r²SCAN run on Ca2CuO3 [No. 71], (101) facet, outermost layer Ca, subsurface O finished: surface energy = 1.35 J/m²
r²SCAN run on Pd4Si [No. 65], (010) facet, outermost layer 2 Pd, subsurface Si finished: surface energy = 1.37 J/m²
r²SCAN run on ScNiSi [No. 62], (001) facet, outermost layer Sc, subsurface Si finished: surface energy = 2.20 J/m²
r2SCAN+rVV10 run on SrZn2Sb2 [No. 164], (10-10) facet, outermost layer half a layer of Sr, subsurface ZnSb finished: surface energy = 0.70 J/m²
r²SCAN run on AuSn2 [Pbca], (010) surface, ending in Sn over Au finished: surface energy = 0.66 J/m²
r²SCAN run on Ca2MgO3 [No. 164], (10-11) facet, outermost layer half a layer of O, subsurface Ca, O and Mg finished: surface energy = 1.28 J/m²
r²SCAN run on Na14LiBa14N6 [No. 225], (110) facet, outermost layer half a layer of Na, subsurface 2 Ba, half a layer of Na, 2 Ba, half a layer of Na and 2 N finished: surface energy = 0.26 J/m²
r²SCAN run on Mn3GaN [Pm-3m], (111) surface, ending in half a plane of N over Mn3Ga finished: surface energy = 1.47 J/m²
r2SCAN+rVV10 run on ordered Sn0.25Ge0.75Te [No. 47], (102) facet, outermost layer SnGe3Te4, subsurface SnGe3Te4 finished: surface energy = 0.35 J/m²
r2SCAN+rVV10 run on Cu2GaAlTe4 [I-42m], (001) surface, ending in half a plane of Cu over 2 Te finished: surface energy = 0.49 J/m²
r²SCAN run on ThCr2Si2-type HoIr2Si2, (101) facet, outermost layer half a layer of Ho, subsurface Ir finished: surface energy = 2.26 J/m²
r²SCAN run on ScZr5N6 [No. 12], (10-1) facet, outermost layer ScZr5N6, subsurface ScZr5N6 finished: surface energy = 1.59 J/m²
r2SCAN+rVV10 run on Ca3As4 [No. 43], (130) facet, outermost layer 2 As, subsurface 3 Ca finished: surface energy = 0.78 J/m²
r²SCAN run on Sc4PtZn2Ga [No. 166], (10-11) facet, outermost layer half a layer of Ga, subsurface Sc finished: surface energy = 1.54 J/m²
r2SCAN+rVV10 run on ZrSe3 [No. 11], (001) facet, outermost layer 2 Se, subsurface Zr finished: surface energy = 0.17 J/m²
r²SCAN run on Ba2MgSi2O7 [C2/c], (110) surface, ending in O over O and Si finished: surface energy = 0.78 J/m²
r²SCAN run on LaNi2P2 [I4/mmm], (101) surface, ending in P over Ni finished: surface energy = 1.15 J/m²
r²SCAN run on Yb2O2Se [No. 164], (01-11) facet, outermost layer O, subsurface Yb finished: surface energy = 0.73 J/m²
r²SCAN run on Sr2BN2I [No. 11], (10-1) facet, outermost layer 2 I, subsurface Sr finished: surface energy = 0.43 J/m²
r²SCAN run on GdAg2In [Fm-3m], (100) surface, ending in half a plane of Ag over GdIn finished: surface energy = 1.18 J/m²
r²SCAN run on ZrP2 [No. 62], (100) facet, outermost layer 2 P, subsurface Zr finished: surface energy = 1.32 J/m²
r²SCAN run on TmNi2B2C [I4/mmm], (101) surface, ending in half a plane of Tm over Ni finished: surface energy = 2.27 J/m²
r²SCAN run on La3Pt4 [No. 148], (10-11) facet, outermost layer half a layer of Pt, subsurface Pt and La finished: surface energy = 1.16 J/m²
r²SCAN run on PbBiVO5 [No. 12], (11-1) facet, outermost layer Pb, subsurface O finished: surface energy = 0.29 J/m²